First-principles data

CFTS in Fmm2, Pd_Cu defect, 1 out of 8 by DFT-PBE (remark: doubtful) → net spin moment of the cell 0.004 μB, largest spin moment on one atom 2.844 μB
sodium palladium carbide (Na2PdC2) in P-3m1, B_C defect, 1 out of 12 by DFT-PBEsol (remark: doubtful) → net spin moment of the cell 0.999 μB, largest spin moment on one atom 0.244 μB
cadmium mercury telluride (Cd5HgTe6) in P3m1, neutral V_Cd defect (site 5 of 5), 36-atom host supercell by DFT-PBE (remark: doubtful: the moment doesn't fit the electron count, so bands are partly filled on this k-mesh) → net spin moment of the cell 0.836 μB, largest spin moment on one atom 0.092 μB
scandium indium gallium nitride (Sc4InGaN6) in C2/m, neutral V_Sc defect (site 2 of 2), 24-atom host supercell by revPBE (remark: doubtful: the moment doesn't fit the electron count, so bands are partly filled on this k-mesh) → net spin moment of the cell 1.75 μB, largest spin moment on one atom 0.404 μB
GaAlO3 in R-3, N substituting for O, 8.33% N by DFT-PBE → net spin moment of the cell 1 μB, largest spin moment on one atom 0.273 μB
manganese rhodium oxide (MnRh2O4) in I41/amd, Bi_Mn defect, 1 out of 4 by DFT-PBEsol (remark: doubtful: the moment doesn't fit the electron count, so bands are partly filled on this k-mesh) → net spin moment of the cell 5.042 μB, largest spin moment on one atom 4.199 μB
TlSbO2 in P4mm, Zn_Tl defect, (001) biaxial strain ε_∥ = -2.25% (ordered-cell indexing), 25% Zn by optB88-vdW (remark: doubtful: the moment doesn't fit the electron count, so bands are partly filled on this k-mesh) → net spin moment of the cell 0.616 μB, largest spin moment on one atom 0.183 μB
BN, Se substituting for N in a sheet, 1 in 16 by DFT-PBE → net spin moment of the cell 1 μB, largest spin moment on one atom 0.047 μB
GeSi11 in P-4m2, neutral Si vacancy (site 3 of 6), 48-atom cell by DFT-PBE (remark: doubtful) → net spin moment of the cell 0.299 μB, largest spin moment on one atom 0.020 μB
GaAlAsSb in Pmm2, Fe_Ga defect, x_Fe = 25% by DFT-PBE (remark: doubtful: the moment doesn't fit the electron count, so bands are partly filled on this k-mesh) → net spin moment of the cell 3.521 μB, largest spin moment on one atom 2.965 μB
AlBAs2 in P-4m2, neutral V_B defect, 32-atom host supercell by PBE+D3(BJ) (remark: doubtful: the moment doesn't fit the electron count, so bands are partly filled on this k-mesh) → net spin moment of the cell 0.777 μB, largest spin moment on one atom 0.099 μB
Cd4Zn4SbSe5Te2 in Pmm2, far pair by DFT-PBE (remark: doubtful) → net spin moment of the cell 0.229 μB, largest spin moment on one atom 0.023 μB, interaction energy of the pair (negative for attraction) -0.260 eV